{"compound": "W2Sn2S7Se", "space_group": "Cm", "method": "r²SCAN+SOC", "DOS near EF (about ±0.4 eV) [states/eV per atom]": 0.312}